Calculated properties

* tetragonal LaPtGa3 (space group I4mm): PBEsol energy of formation -0.8 eV/atom
* Sr4Te2Br3Cl (space group Cm): HSE06+D3(BJ) energy of formation -2.4 eV/atom
* rhombohedral Ge3Bi2SeTe5 (space group R3m): optB88-vdW (remark: doubtful: it includes the strain energy of another functional's geometry) energy of formation -0.1 eV/atom
* trigonal In2AlAs3 (space group P3m1): r2SCAN energy of formation -0.4 eV/atom